First-principles data

[r2SCAN+SOC] As3Ga3InP in P3m1: cell volume per atom = 23 Å³/atom
[SOGGA] BIn2LaPt2 in P4/mmm: cell volume per atom = 19 Å³/atom
[DFT-PBEsol] Co2Mg6Ni3Rh in Immm, (001) biaxial strain, ε = +2%: cell volume per atom = 14 Å³/atom
[DFT-HSE06] S2SnSr in P4/mmm: cell volume per atom = 26 Å³/atom
[MACE-MPA-0 (machine-learned potential)] Al3Cd3OS2Sb3 in Cm: cell volume per atom = 26 Å³/atom
[SevenNet-0 (machine-learned potential)] AsBaBe2P in I4mm (remark: doubtful: it relaxed to a cell whose proportions differ from the given one's by over 8%): cell volume per atom = 19 Å³/atom
[DFT-PBEsol] Au10TaV in Imm2 (remark: not the ground state): cell volume per atom = 17 Å³/atom
[vdW-DF2] Al2PSb in R3m, under uniaxial strain of +2.25% in the [0001] direction: cell volume per atom = 27 Å³/atom
[DFT-r2SCAN] Cs3RbS2 in P-4m2, P = 1 GPa: cell volume per atom = 41 Å³/atom
[DFT-r2SCAN] Cu4K2Na2Se3Te in Cm: cell volume per atom = 23 Å³/atom
[r2SCAN+SOC] LiSe2Zr in P-3m1: cell volume per atom = 20 Å³/atom
[DFT-PBEsol] HfSi2Ti3 in P-3m1: cell volume per atom = 15 Å³/atom